Computed values

PET-OMAD-S (machine-learned potential) run on ScLuAl2O6 (Pmma) finished: atomic volume = 9.7 A^3/atom
PET-OMat-S (machine-learned potential) run on potassium palladium carbide K2PdC2 (P-3m1, No. 164) finished: atomic volume = 24.7 A^3/atom